According to HSE06, Co substituting for Ir (site 2 of 2) in VCrIr6 (P-6m2) (1 in 18) has an electronic density of states near the Fermi level (within about 0.4 eV) of 0.459 states/eV per atom.